Simulation summary

r2SCAN run on Cu substituting for Ti at the Σ3 (112)[1-10] symmetric tilt grain boundary in rock-salt TiN, substituting for Ti 1.0 Å from the boundary plane, one solute atom per 0.88 nm² (remark: not checked against measurements) finished: segregation energy from substitutional solution in the TiN bulk (negative when the solute is bound) = -0.73 eV